In6N5As (P3m1) / r2SCAN / computed E_gap (HOMO-LUMO): 0.000 eV
orthorhombic gersdorffite (AsNiS), (010) surface plane, 5.6 Å film / PBEsol / work function φ: 4.81 eV
HfNiSi2Ta (C2/m, No. 12), (010) surface plane, 3.8 Å film / LDA / computed energy gap: 0.00 eV
Sc2Bi3SbTe9 (P1), neutral Sb-on-Bi antisite (site 3 of 3), 30-atom cell, from the pure elements / LDA (remark: doubtful: it includes the strain energy of another functional's geometry) / energy of formation: 0.25 eV
CaCuSb (P63/mmc, No. 194), (11-20) surface plane, 4.4 Å film / r2SCAN / IP: 4.29 eV
AlRbS2 (C2, No. 5), neutral sulfur interstitial (S_i), 32-atom cell, from the pure elements / LDA (remark: doubtful: it includes the strain energy of another functional's geometry) / energy of formation: 0.06 eV
As3HfNi4PTiZr (Pm, No. 6) / r2SCAN / volume per atom: 15.1 A^3/atom
AlCr3Mn2S8 (R-3m, No. 166), neutral manganese-on-chromium antisite (Mn_Cr), 28-atom cell / r2SCAN / computed max. energy gap near E_F: 0.541 eV / computed E_gap (HOMO-LUMO): 0.000 eV